{"compound": "[FeBr(H2O)5]²⁺(aq)", "system": "octahedral, S = 5/2", "method": "ωB97M-V/SMD//B3LYP-D4 with no outer waters", "IAO charge on Fe [e]": 1.86, "IAO charge on the Br ligand [e]": -0.55, "IAO charge per coordinated H2O (avg.) [e]": 0.14, "most positive IAO partial charge among the hydrogen atoms [e]": 0.452, "integrated spin density on Fe": 4.31}